Q: What does PBE give for HfO₄S₄W₃ (space group Cmmm) ((001) biaxial strain, ε = +1.5%)?
A: The mean atomic volume is 15.5 A^3/atom.

Task: estimate the PBE result for MgSnN2 (space group P3m1) (on the lattice of MgGeN2) (remark: doubtful: the gap is so narrow that the bands may be inverted).
Answer: CBM effective mass 0.09 mₑ

Q: What does PBEsol give for AlCu₃In₂O₆ (space group C2/m) (+1% axial strain in the [100] direction)?
A: The theoretical lowest direct bandgap is 1.201 eV.

Task: estimate the PET-OMat-S (machine-learned potential) result for elemental bismuth (Bi) (space group Im-3m).
Answer: energy relative to the Cmce phase 105.5 meV/atom

Task: estimate the LDA result for HgZnTe2 (space group R3m).
Answer: lowest Γ-point phonon frequency excluding acoustic modes (imaginary reported as negative) 27.89 cm⁻¹

Q: What does GFN1-xTB (tight binding) give for WZ indium monophosphide?
A: The lowest Γ-point phonon frequency excluding acoustic modes (imaginary reported as negative) is 46.28 cm⁻¹.

Q: What does PBEsol give for HfGeSi2O8 (space group Immm)?
A: The hole conductivity effective mass (directional harmonic mean) is 1.481 mₑ.

Task: estimate the PBEsol result for β-Cu2P2O7 (space group C2/m) (at 12 GPa).
Answer: magnetization M 0.18 μB/atom

Task: estimate the revPBE result for CrWN2 (space group P-62m).
Answer: magnetization M 0.38 μB/atom

Task: estimate the PBE result for Al₂BiO₆Sc (space group R32).
Answer: mean atomic volume 10.4 A^3/atom

Task: estimate the HSE06@PBE result for monoclinic InSe (space group C2/m).
Answer: theoretical lowest direct bandgap 1.661 eV
Experiment gives InSe (rhombohedral, R3m) a smallest direct gap of 1.35 eV.

Task: estimate the Tersoff (force field) result for ordered Si₀.₁₂₅Ge₀.₈₇₅ (space group P-43m) ((110) biaxial strain, ε = +1%) (remark: without LO-TO splitting).
Answer: highest-frequency Γ mode without LO–TO splitting 407 cm⁻¹

Q: What does r²SCAN give for La2Pd3IrSn4 (space group P4mm) (remark: doubtful: it includes the strain energy of another functional's geometry)?
A: The formation energy is -0.85 eV per atom.

Task: estimate the HSE06 result for half-Heusler LuNiSb (space group F-43m).
Answer: theoretical lowest direct bandgap 1.666 eV

Task: estimate the PBEsol result for Hf4CN2 (space group Cmme) (+0.8% biaxial strain in the (001) plane).
Answer: cell parameter a 6.440 angstrom, lattice constant b 9.166 angstrom, cell length c 6.346 angstrom, density 13.37 g/cm³, mean NN distance 2.226 angstrom and distance from carbon to the closest atom in its first coordination shell 2.259 angstrom

Task: estimate the LDA result for Co₃Fe (space group Pm-3m).
Answer: magnetization M 1.74 μB/atom

Task: estimate the SevenNet-l3i5 (machine-learned potential) result for BaTe₃Ti (space group P6₃/mmc).
Answer: bulk modulus B 38 GPa

Task: estimate the LDA result for As₆In₁₀P₃Sb (space group P1) (shear strain of +1.5% between the [001] and [100] directions).
Answer: energy relative to the unstrained structure 0.586 meV/atom and shear component of the stress tensor 0.490 GPa

Task: estimate the r²SCAN+D3(BJ) result for antimony sulfide bromide (SbSBr) (space group Pnma) (constrained to the SbSI lattice).
Answer: mean NN distance 2.626 angstrom and ⟨d_NN⟩ (Br site, 2-fold coordination) 2.933 angstrom

Task: estimate the SevenNet-l3i5 (machine-learned potential) result for AlO₇ScSi₂ (space group C2).
Answer: lowest Γ-point phonon frequency excluding acoustic modes (imaginary reported as negative) 105.6 cm⁻¹

Q: What does PBEsol give for Ba₂FeHgO₄ (space group P4/mmm)?
A: The density is 6.809 g/cm³, the mean NN distance is 2.229 angstrom, the cell parameter a is 3.897 angstrom, the cell length c is 9.558 angstrom and the ⟨d_NN⟩ (Fe site, 4-fold coordination) is 1.903 angstrom.

Task: estimate the rVV10 result for GeTa (space group F-43m).
Answer: theoretical VBM–CBM gap 0.00 eV

Task: estimate the GFN1-xTB (tight binding) result for ordered MoS₀.₅Se₁.₅ (space group P3m1) (shear strain of +1.5% between the [1-100] and [11-20] directions).
Answer: hole conductivity effective mass (directional harmonic mean) 1.255 mₑ, energy relative to the unstrained structure 0.680 meV/atom and shear component of the stress tensor 0.738 GPa

Q: What does PBE+D3 give for ordered In₀.₅Al₀.₅P (space group P3m1) (+1% equibiaxial strain in (0001), other strain components zero)?
A: The energy relative to the unstrained structure is 2.441 meV/atom and the avg. in-plane stress (+ = tension) is 1.673 GPa.